* gaseous Mo(CH2SiH2CH2SiH2Cl)Cl4: ωB97M-V//ωB97X-D3(BJ) multiplicity of the most stable spin state 2
* non-crystalline Al₂O₃ with 7.2 surface OH groups per square nanometer, inhibitor layer of 1,3-diisopropylimidazol-2-ylidene (bound by IiPr → IiPr*), in-plane cell area 1.11 nm²: r²SCAN+rVV10 (remark: this method missed its lab check on layers' densities and losses; one more molecule would fit; one patch of a glass that a learned potential made; the slab has a lower form) saturation packing density, limited by available sites or by a loss of over 0.5 eV in energy gain relative to the first molecule 0.9 molecules per nm²
* the gas-phase reaction AlH2(OEt) → AlH(OEt) + H: r²SCAN-D4//PBE0-D3(BJ) (remark: not checked against measurements) bond strength as the dissociation enthalpy at T = 298 K 335.9 kJ mol⁻¹
* wurtzite aluminium nitride (P6₃mc), substitutional Re impurity at the Al site (Re_Al), charge state 0, 1×10²⁰ defects per cm³: PBEsol (partly with r²SCAN force constants) + T-matrix and Boltzmann transport (remark: the same calculation in r2SCAN missed its lab check) mode-averaged phonon-defect scattering rate at 2 THz with only the interatomic force constants (IFCs) perturbed 0.72 ns⁻¹, mode-averaged phonon-defect scattering rate at 3 THz with only the interatomic force constants (IFCs) perturbed 4.5 ns⁻¹, mode-averaged phonon-defect scattering rate at 4 THz with only the interatomic force constants (IFCs) perturbed 20 ns⁻¹, mode-averaged phonon-defect scattering rate at 6 THz with only the interatomic force constants (IFCs) perturbed 120 ns⁻¹, mode-averaged phonon-defect scattering rate at 8 THz with only the interatomic force constants (IFCs) perturbed 80 ns⁻¹, mode-averaged phonon-defect scattering rate at 12 THz with only the interatomic force constants (IFCs) perturbed 57 ns⁻¹
* Si₂₈B₆P₄O₇₅ model of BPSG with three B and two P for every 14 Si, one H2 molecule, TS structure at the bottleneck window of one cell, a ring made up of 5 Si, 1 B, 1 P and 7 O, centered 2.1 Å from the nearest atom of the guest-free glass, shortest contact r(H···O) = 2.38 Å: r²SCAN+rVV10 (remark: the glass is a bond-switching model) Bader charge q_mol of the molecule 0.01 e, bond length of the molecule 0.741 Å, Δr_max of the host atoms 0.48 Å, E_strain (glass) 0.14 eV
* rutile (titanium(IV) oxide), substitutional Cu impurity at the Ti site (Cu_Ti), charge -2, spin 1/2, about C2h symmetry, nucleus: O with 2 Ti at 1.85 Å and 1 Cu at 2.09 Å, 2.09 Å from the atom with the most spin, mean of 2 alike: r²SCAN on HSE06 geometries (remark: in a test radical the isotropic part was over 25% off the all-electron value) ¹⁷O isotropic hyperfine coupling constant -9.01 MHz, anisotropic ¹⁷O hyperfine coupling constant b (A∥ = a + 2b) -2.69 MHz
* TiN (titanium(III) nitride) (Fm3̄m), hydrogen atoms randomly occupying nitrogen lattice sites, defect-to-lattice-site ratio 2.9:100, corresponding to 6% of the nitrogen positions: PBEsol density 5.45 g/cm³, volumetric strain with respect to the ideal crystal with an equal number of sites (error bar of at least 0.5 percentage points) -0.1 %
* adsorbed Mo(PF₃)₆ on Si-terminated Mo₃Si(110): rev-vdW-DF2 change in zero-point energy upon adsorption 0.02 eV, Bader charge on the adsorbate (net) -0.12 e, ΔWF on adsorption, 2.03 nm² per adsorbate -0.05 eV, top harmonic vibrational frequency of the adsorbed species 910 cm^-1